Within LDA, orthorhombic Sn₃SiGe₂ (Imm2, No. 44) (-1% biaxial strain in the (001) plane) (remark: doubtful) is found to have a density of states N(E) averaged over approximately E_F ± 0.2 eV of 0.054 states/eV per atom.
Within PBE, monoclinic ordered Zr₀.₂₅Ti₀.₇₅Si (Cc, No. 9) is found to have a distance from titanium to the closest atom in its first coordination shell of 2.575 Å and a maximum first-shell Ti–neighbour separation r_max of 2.869 Å.
Within PBE, a 2D sheet of ordered TiS₁.₅Se₀.₅ (-2% uniaxial strain along a shortest lattice vector) (remark: doubtful) is found to have an IP of 6.2 eV.
NbSe2 (P63/mmc) (at 3 GPa) was studied in LDA, where its density of states N(E) averaged over approximately E_F ± 0.2 eV equals 0.800 states/eV per atom.
monoclinic SnTiS₂Se₂ (P2/m, No. 10) (on the lattice of SnHfS2Se2) was studied in PBE+D3(BJ), where its density of states N(E) averaged over approximately E_F ± 0.2 eV equals 0.287 states/eV per atom.
tetragonal Cd₃SSe₂ (I-4m2, No. 119) was studied in PBEsol, where its unit-cell parameter a equals 4.248 Å, its lattice constant c equals 17.98 Å, its density equals 5.395 g/cm3 and its average nearest-neighbour interatomic distance equals 2.586 Å.
Within PBE, rhombohedral Ga₂CO (R3m, No. 160) is found to have a density of states N(E) averaged over approximately E_F ± 0.2 eV of 0.129 states/eV per atom.
Within PBEsol, paratellurite (tellurium(IV) oxide) (-2.4% uniaxial strain along [110]) (remark: doubtful) is found to have a m_h* (harmonic average over directions) of 1.921 m0.
Within rSCAN, TiTaSi4 (C2/m) (+1% biaxial strain in the (001) plane) is found to have a density of states N(E) averaged over approximately E_F ± 0.4 eV of 0.390 states/eV per atom, a strain-induced change in total energy of 2.115 meV atom⁻¹ and an avg. in-plane stress (+ = tension) of 2.490 GPa.
Within PBE, trigonal magnesium cadmium zinc oxide MgCdZn₂O₄ (P3m1, No. 156) (-1.5% biaxial strain in the (0001) plane, other dimensions held) is found to have a calculated minimum direct band gap of 0.421 eV.
Within PBE, tetragonal GeMgSeTe (P4/mmm, No. 123) is found to have a volume of 25 Å³ per atom.
rhombohedral iron aluminum oxide FeAlO₃ (R32, No. 155) (at 6 GPa) was studied in PBEsol (remark: without LO-TO splitting), where its highest-frequency Γ mode without LO–TO splitting equals 696 1/cm.
Within vdW-DF-C09, orthorhombic Pb₃C₂Ge (Imm2, No. 44) is found to have a density of states N(E) averaged over approximately E_F ± 0.2 eV of 0.162 states/eV per atom, a Voigt–Reuss–Hill shear modulus of 27.56 GPa, a Young's modulus (Voigt–Reuss–Hill average) of 72.09 GPa, a VRH Poisson's ratio of 0.308, a longitudinal acoustic velocity (polycrystalline average) of 3.397 km s⁻¹ and a transverse wave speed c_T in a polycrystalline solid of 1.791 km s⁻¹.
Within PET-OMAD-S (machine-learned potential), hexagonal Al₃CuS₃Te₂ (P-62m, No. 189) is found to have a heat of formation of -0.4 eV atom⁻¹.
Within PBE, orthorhombic NbNiGe₂Si₂ (F222, No. 22) is found to have a density of states N(E) averaged over approximately E_F ± 0.2 eV of 0.659 states/eV per atom.
Within PBE, hexagonal zirconium niobium nitride ZrNbN₂ (P-6m2, No. 187) (remark: doubtful) is found to have an average Zr-site bond length (6 nearest neighbors) of 2.285 Å.